{"formula": "wurtzite GaN", "sg": "P63mc, hexagonal", "case": "iron on the gallium site adjacent to zinc on the gallium site, charge -1, spin 5/2, about Cs symmetry, nucleus: Ga with 4 N at 1.91 to 1.96 Å, 3.16 Å from the atom with the most spin, mean of 2 alike", "xc": "PBEsol on HSE06 geometries", "remark": "the isotropic part lacks core polarization", "⁶⁹Ga isotropic hyperfine coupling [MHz]": 13.5, "Ga-69 dipolar hyperfine constant A_dip (A∥ = A_iso + 2A_dip) [MHz]": 1.67}
{"formula": "β-Ga2O3", "sg": "C2/m, monoclinic", "case": "indium on the gallium site adjacent to lithium on the gallium site, charge -1, spin 1/2, on the Ga site with 4 O at a mean 1.84 Å and the Ga site with 6 O at a mean 2.00 Å, about C1 symmetry, nucleus: Ga with 4 O at 1.78 to 1.88 Å, 3.23 Å from the atom with the most spin", "xc": "DD-PBE0 on HSE06 geometries", "remark": "the isotropic part lacks core polarization", "⁶⁹Ga isotropic hyperfine coupling [MHz]": -7.05, "Ga-69 dipolar hyperfine constant A_dip (A∥ = A_iso + 2A_dip) [MHz]": 0.46}
{"formula": "zinc-blende GaAs", "case": "zirconium on the gallium site, charge 0, spin 1/2, about D2 symmetry, nucleus: Ga with 4 As at 2.44 to 2.45 Å, 8.04 Å from the atom with the most spin, mean of 4 alike", "xc": "r2SCAN on HSE06 geometries", "remark": "another electronic state than HSE06's; the isotropic part lacks core polarization; in a test radical the isotropic part was over 25% off the all-electron value", "⁶⁹Ga isotropic hyperfine coupling [MHz]": 8.52, "Ga-69 dipolar hyperfine constant A_dip (A∥ = A_iso + 2A_dip) [MHz]": 0.33}